First-principles data

At the transition-state theory on ωB97M-V//r²SCAN+rVV10 level, the reaction MoOCl4 → MoOCl3* + Cl* (opening one of the surface's Si-O bonds) on amorphous SiO2 slab terminated by 4.1 F per nm² (1.45 nm² cell, gas at 10 Pa) (remark: r2SCAN+rVV10 missed its lab check on sticking probabilities; a higher saddle may lie on the way; one patch of a glass that a learned potential made; the product can fall back, so it assumes a further step that takes 1 s; the product may have a lower form; the slab has a lower form; with estimated vibrations) shows a log10 of the net rate per site in s⁻¹ at 150 °C, ignoring competing reactions of -8.4, a log10 of the net rate per site in s⁻¹ at 250 °C, ignoring competing reactions of -8.9, a log10 of the net rate per site in s⁻¹ at 350 °C, ignoring competing reactions of -9.7 and a log10 of the net rate per site in s⁻¹ at 450 °C, ignoring competing reactions of -10.2.
At the transition-state theory on rev-vdW-DF2//r²SCAN+rVV10 level, the reaction Hf(NMe2)4 → C8H23HfN4* + H* (by C-H scission, on the surface's metal atoms; Hf(NMe2)4 = tetrakis(dimethylamido)hafnium) at a full inhibitor layer of aniline (bound by aniline → C6H6N* + ½ H2; 4.0 per nm²) on Ru(0001) with a (2×2) overlayer of 0.25 ML O in hcp hollow sites (1.76 nm² cell, gas at 10 Pa) (remark: not checked against measurements; a product has no bond to the surface, and might desorb; assumes that the H is carried off; with estimated vibrations) shows a log10 of the net rate per site in s⁻¹ at 150 °C, ignoring competing reactions of -18.2, a log10 of the net rate per site in s⁻¹ at 250 °C, ignoring competing reactions of -15.8 and a log10 of the net rate per site in s⁻¹ at 350 °C, ignoring competing reactions of -14.1.
At the r²SCAN+rVV10 level, bis(cyclopentadienyl)ruthenium adsorbed on Si(100)-(2×1), with one OH and one H on each dimer, and every OH on the same side of the row (1.18 nm² cell) shows a shortest Ru–H distance between the molecule and the surface (Ru in the molecule, H in the surface) of 2.55 Å.
At the r²SCAN+rVV10 level, the reaction Hf(NMe2)4 → C8H23HfN4* + H* (by C-H scission; Hf(NMe2)4 = tetrakis(dimethylamido)hafnium) at a full inhibitor layer of dichlorodimethylsilane (bound by SiMe2Cl2 → SiC2H6* + 2 Cl*; 2.0 per nm²), less one molecule per cell, on W (110), bare (1.48 nm² cell) (remark: not checked against measurements) shows a TS energy relative to separated reactants of -0.73 eV, an activation barrier from the adsorbed state of 0.37 eV, a shift of the transition-state energy by the inhibitor, inhibited less uninhibited surface, each at its best site of 2.89 eV and a reaction energy from the separated reactants to the adsorbed products of -1.03 eV.
At the transition-state theory on optB88-vdW//r²SCAN+rVV10 level, methoxo(methyl)bis(methylcyclopentadienyl)hafnium adsorbed on amorphous Si2N2O (1.7 NH2/nm², 3.4 OH/nm², 3.4 NH/nm²) (1.18 nm² cell, gas at 10 Pa) (remark: not checked against measurements; one patch of a glass that a learned potential made; the slab has a lower form) shows a base-10 logarithm of the equilibrium fractional coverage of the intact adsorbate at 250 °C, without reactions of -2.6.
According to r²SCAN+rVV10, MoO2Cl2 adsorbed on bare Rh(111) (0.99 nm² cell) (remark: r2SCAN+rVV10's magnetism here may be an artefact) has a change in the cell's dipole moment on adsorption (positive if its positive end points outward) of -0.33 e Å, a work function change upon adsorption of 0.58 eV, a ΔE_ZPE of adsorption of 0.00 eV and a ΔS_ads^harm at 250 °C, 1 bar of -177 J/(mol K).
At the r²SCAN+rVV10 level, H2 adsorbed on β-Si3N4(0001) with 6.0 OH and 6.0 NH per nm², carrying the product of O-H* + Ru(dmpd)2 → O-Ru(dmpd)* + Hdmpd (1.50 nm² cell) (remark: not checked against measurements; the precursor's own reaction is doubtful; the slab has a lower form) shows a molecular adsorption energy (negative if bound) of -0.30 eV.
According to transition-state theory on rev-vdW-DF2//r²SCAN+rVV10, the reaction [C4H9S]* + Si(NCO)4 → NCO* + [C4H9S]Si(NCO)3 at a full inhibitor layer of butanethiol (bound by BuSH → C4H9S* + ½ H2; 6.1 per nm²), less one molecule per cell, on bare Cu(111) (1.48 nm² cell, gas at 10 Pa) (remark: not checked against measurements; with estimated vibrations) has a log10 of the net rate per site in s⁻¹ at 150 °C, ignoring competing reactions of -21.9, a log10 of the net rate per site in s⁻¹ at 250 °C, ignoring competing reactions of -18.1 and a log10 of the net rate per site in s⁻¹ at 350 °C, ignoring competing reactions of -15.5.
At the optB88-vdW//r²SCAN+rVV10 level, the reaction MoCl5 → MoCl4* + Cl* at a full inhibitor layer of butylphosphonic acid (bound by BuPO3H2 + OH* → PC4H10O3* + H2O; 3.4 per nm²) on Mo native oxide, modeled as a-MoO3 with 4.1 OH/nm² (1.46 nm² cell) (remark: not checked against measurements; a product has no bond to the surface, and might desorb; a surface atom is drawn up, over an unknown barrier; may be too low, as electrons probably enter the slab's coarsely sampled conduction band; one patch of a glass that a learned potential made) shows a reaction energy from the separated reactants to the adsorbed products of -1.76 eV.
At the transition-state theory on rev-vdW-DF2//r²SCAN+rVV10 level, WOCl4 adsorbed on a full inhibitor layer of butanethiol (bound by BuSH → C4H9S* + ½ H2; 5.6 per nm²), less one molecule per cell, on bare TiN(100) (1.78 nm² cell) (remark: not checked against measurements; it binds more strongly between the inhibitors; rates may be too high at low temperature; the adsorbed precursor is ionized, so this holds only at about one per cell; the reference layer relaxed to a lower form; with estimated vibrations) shows an Arrhenius activation energy for molecular desorption (400 °C) of 0.66 eV, a log10 of the rate coefficient for molecular desorption in s⁻¹ at 250 °C of 10.3, a log10 of the rate coefficient for molecular desorption in s⁻¹ at 400 °C of 11.8 and a log10 of the rate coefficient for molecular desorption in s⁻¹ at 550 °C of 12.6.
According to transition-state theory on ωB97M-V//r²SCAN+rVV10, H2 adsorbed on AlN(0001) with 0.75 ML NH2 and 0.25 ML NH3 on the surface Al atoms, after the reaction N-H* + MoO2Br2 → N-MoO2Br* + HBr (1.00 nm² cell) (remark: not checked against measurements; the polar slab has an unscreened field; the precursor's own reaction is doubtful) has an Arrhenius activation energy for molecular desorption (250 °C) of 0.00 eV, a log10 of the rate coefficient for molecular desorption in s⁻¹ at 150 °C of 12.6, a log10 of the rate coefficient for molecular desorption in s⁻¹ at 250 °C of 12.6, a log10 of the rate coefficient for molecular desorption in s⁻¹ at 350 °C of 12.6 and a log10 of the rate coefficient for molecular desorption in s⁻¹ at 450 °C of 12.6.
According to transition-state theory on rev-vdW-DF2//r²SCAN+rVV10, MoO2Cl2 adsorbed on a full inhibitor layer of benzoic acid (bound by PhCOOH → C7H5O2* + ½ H2; 2.0 per nm²), less one molecule per cell, on Mo (110), bare (1.54 nm² cell) (remark: not checked against measurements; with estimated vibrations) has an Arrhenius activation energy for molecular desorption (400 °C) of 4.97 eV, a log10 of the rate coefficient for molecular desorption in s⁻¹ at 250 °C of -29.8, a log10 of the rate coefficient for molecular desorption in s⁻¹ at 400 °C of -19.1 and a log10 of the rate coefficient for molecular desorption in s⁻¹ at 550 °C of -12.3.
According to transition-state theory on HSE06-D3(BJ)//r²SCAN+rVV10, H2 adsorbed on amorphous HfO2 (6.7 OH per nm²) that has undergone O-H* + WF6 → O-WF5* + HF (1.19 nm² cell, gas at 10 Pa) (remark: not checked against measurements; one patch of a glass that a learned potential made; the precursor's own reaction is doubtful) has a base-10 logarithm of the equilibrium fractional coverage of the intact adsorbate at 250 °C, without reactions of -7.8.
According to rev-vdW-DF2//r²SCAN+rVV10, MoO2Cl2 adsorbed on a full inhibitor layer of aniline (bound by aniline → C6H6N* + H*; 3.6 per nm²) on bare Si-Co-Si-terminated CoSi2(111) surface (1.10 nm² cell) (remark: not checked against measurements) has a molecular adsorption energy (negative if bound) of -0.52 eV.
According to transition-state theory on r²SCAN+rVV10, the reaction Hf(OiPr)4 → C12H27HfO4* + H* (by C-H scission, on the surface's metal atoms; Hf(OiPr)4 = tetraisopropoxohafnium) on bare cubic-phase TaN(100) with a distortion (1.54 nm² cell, gas at 10 Pa) (remark: this method missed its lab check on sticking probabilities; a structure isn't fully relaxed; the ideal slab's distortion is peculiar to this cell) has an activation energy for reaction out of the adsorbed state from the Arrhenius equation at 250 °C of 1.17 eV, a log10 of the prefactor of the reaction from the adsorbed state in s⁻¹ at 250 °C of 12.5, a common logarithm of the forward reaction rate coefficient (per second, from the adsorbed state) at 250 °C of 1.3, a common logarithm of the rate coefficient for the reverse process (per second) at 250 °C of -4.3 and a lg of the reactive collision probability at the surface at 250 °C of 0.0.
At the r²SCAN+rVV10 level, the reaction Ru(EtCp)2 → Ru(EtCp)* + EtCp* (Ru(EtCp)2 = bis(ethylcyclopentadienyl)ruthenium) at a full inhibitor layer of aniline (bound by aniline → C6H6N* + H*; 2.7 per nm²), less one molecule per cell, on bare amorphous Al2O3 surface (1.11 nm² cell) (remark: an unconfirmed saddle; one patch of a glass that a learned potential made) shows a Bader charge of the reacting O atom at the transition state of -1.61 e, a Bader charge of the reacting Al atom at the transition state of 2.54 e and a Bader charge of the reacting Ru atom at the transition state of 0.71 e.